PBEsol+DMFT gives the Co-Ni-Ir compound CoNiIr₂ (P4/mmm, no. 123) a maximum long-time d-shell magnetic moment in the paramagnetic phase of 0.694 μB, a largest instantaneous d-shell magnetic moment of 1.603 μB and a quasiparticle mass enhancement of 1.552.